Calculated properties

Crystal; Symmetry; Case; Functional; Remark; Result; measured
AlNiPtTi; F-43m; -; SOGGA11; -; "density of states within about 0.2 eV of the Fermi level 0.880 states/eV per atom; mean Fermi velocity 2.824 10⁵ m/s"; -
γ-Nb4N3; I4/mmm; -1.5% uniaxial strain along [110]; optPBE-vdW; -; density of states within about 0.2 eV of the Fermi level 0.401 states/eV per atom; -
stishovite (O2Si); -; -; HSE06 hybrid DFT; -; "density 4.293 g/cm³; mean distance to the nearest neighbour 1.757 Å; lattice constant a 4.177 Å; lattice constant c 2.664 Å; shortest distance from Si to another atom 1.757 Å"; density 4.3 g/cm³ (stishovite, approximate), a = 4.178 Å (stishovite, 296 K, X-ray diffraction)
C2N2NbZr3; R-3m; -; DFT (PBEsol); -; energy of formation -1.4 eV/atom; -
CTaTe2V; P3m1; constrained to the VTaCSe2 lattice; r²SCAN+rVV10; -; density of states within about 0.2 eV of the Fermi level 0.340 states/eV per atom; -
W3Au; Pm-3n; -; r²SCAN+rVV10; -; energy of formation 0.4 eV/atom; -
Br3K2Tl; Immm; -; vdW-DF2; -; volume 39 Å³/atom; -
LaGa; Pm-3m; -; r²SCAN+SOC; -; "density of states within about 0.2 eV of the Fermi level 0.472 states/eV per atom; mean Fermi velocity 4.442 10⁵ m/s"; -
AsNb9O25; P4/n; [110] axis strained uniaxially by +3%; r²SCAN+rVV10; -; volume 14 Å³/atom; -
C10H5ClF2As2OS; P-1; -; rVV10; doubtful: the result may have an error that comes from the set-up or the analysis; mean distance from the As site to its first shell of neighbours 1.771 Å; -
LaOSe; Cmce; constrained to the LaSO lattice; TASK; -; median energy of the optical transitions 6.997 eV; -
GeO4Zr; R-3m; -; r²SCANh; -; calculated smallest direct gap 3.152 eV; -
Ag5Ti2; R-3m; -; DFT (PBEsol); -; density of states within about 0.2 eV of the Fermi level 0.589 states/eV per atom; -
BaMnOsO6; P312; -; SevenNet-0 (machine-learned potential); -; volume 15 Å³/atom; -
MnO4Zn3; Pmmm; -; HISS; -; mean electron mass 0.28 m_e; -
IrSn2; Fm-3m; -0.8% isotropic strain within the (001) plane; r2SCAN meta-GGA; -; "density 11.09 g/cm³; mean distance to the nearest neighbour 2.754 Å; shortest distance from Ir to its first shell of neighbours 2.754 Å; longest distance from Ir to its first shell of neighbours 2.754 Å; strain normal to the (001) plane 0.940 %"; -
MgSe4TeZn4; Imm2; -; PET-MAD-S 1.6+D3(BJ) (machine-learned potential); -; volume 24 Å³/atom; -
F6HfMn; Fm-3m; noncoplanar tetrahedral spin state; DFT (PBEsol); -; net moment 0.0 μB/atom; -
Ru2In3Pb; Pmna; -; MACE-MPA-0 (machine-learned potential); -; "shear modulus (Hill average) 40.87 GPa; Young's modulus (Hill average) 106.1 GPa; highest zone-centre vibration of the computed cell 182.5 cm⁻¹; energy relative to the Fmmm order 1.911 meV/atom; Poisson's ratio (Hill average) 0.297; longitudinal speed of sound in a polycrystal 3.895 km/s"; -
skippenite (Bi2Se2Te); -; [0001] axis strained uniaxially by +2.4%; DFT-LDA; -; "onset of strong absorption (10 per μm) 1.236 eV; reflectance at 589 nm 60.82 %; refractive index at 589 nm 5.436; extinction coefficient at 589 nm 3.752; refractive index at 193 nm 1.012; extinction coefficient at 193 nm 1.194"; -
Mg4Pt2SrY; Amm2; uniaxial strain ∥ [100]: +2%, transverse dimensions constant; r2SCAN meta-GGA; -; "density of states within about 0.2 eV of the Fermi level 0.541 states/eV per atom; energy relative to the unstrained cell 2.551 meV/atom; uniaxial stress, positive in tension 1.718 GPa"; -
AgAlSTe; C2; chemically ordered, C2; HSE06@PBE; -; calculated band gap 2.0 eV; -
CH7Ga3O; P-1; -1.2% isotropic strain within the (010) plane; rVV10; -; "energy relative to the unstrained cell 0.137 meV/atom; mean in-plane stress, positive in tension -0.104 GPa"; -
Mn2N; Pnnm; -; PBEsol+DMFT; -; "largest lasting moment of a d shell in the paramagnet 2.701 μB; largest instantaneous moment of a d shell 3.150 μB"; -